Simulation summary

* melt-quenched amorphous InGaZnO4 (quench rate 270 K/ps), Ga atom (neighbours O at 1.81, 1.89, 2.01 and 2.15 Å; H at 1.67 Å; nearest metal Zn at 3.11 Å; 1.67 Å from the defect) at an O vacancy holding one H (charge -1; as H on metal; the missing O was bonded to 1 In and 2 Ga; nearest metals Ga at 1.7 Å, Ga at 1.8 Å, In at 2.5 Å, Ga at 3.4 Å and Zn at 3.4 Å): LAK on r²SCAN geometries (remark: such values missed their lab check; a learned potential made the glass; metals trap two of the electrons, and in HSE06 such forms are almost never as stable as charge +1; includes a lasting rearrangement of the glass) gallium-71 quadrupolar coupling C_Q -22.5 MHz, asymmetry parameter η of the electric field gradient tensor 0.21